Calculated properties

At the r²SCAN level, MnCuAl2 [P4/mmm] shows an absorption of a small sphere in water (400 to 700 nm) of 13 μm²/μm³ and an absorption of a small sphere in water (700 to 1350 nm) of 4.5 μm²/μm³.

According to r²SCAN, Ni6AlB3 [No. 36] has a mean interband ε2 from 800 to 2500 nm of 35.

At the r²SCAN level, Ti2GeSi3 [No. 59] shows a reflectance (450 nm) of 50 %, a reflectance (550 nm) of 51 %, a reflectance (633 nm) of 53 % and a reflectance (650 nm) of 53 %.

At the r²SCAN level, Mg2PtCu [No. 225] shows a reflectance (450 nm) of 69 %, a reflectance (550 nm) of 61 %, a reflectance (633 nm) of 74 % and a reflectance (650 nm) of 77 %.

According to r²SCAN, Rb3LaV2O8 [No. 11] has an electron mass (along b) of 9.6 m_e and an electron mass (normal to the ab plane) of 9.9 m_e.

At the r2SCAN+rVV10 level, Ca(H2SO4)2(HSO4)2 [No. 2] shows a bulk over shear modulus of 1.87, a longitudinal sound speed of 3.78 km/s, a transverse sound speed of 2.11 km/s, a mean sound speed of 2.35 km/s, a Debye temperature of 308 K and a minimum lattice thermal conductivity of 0.86 W/(m K).

According to r2SCAN+U+rVV10, MnGa2Br8 [C2/m] has a shear modulus of 5.7 GPa, a Young's modulus of 14.6 GPa, a Poisson ratio of 0.28, a density of 4.10 g/cm³, a hydrostatic bulk modulus of 10.1 GPa and a universal anisotropy index of 3.4.

According to r2SCAN+U+rVV10, W4PCl11 [No. 1] has a net moment of 0.0 μB/atom.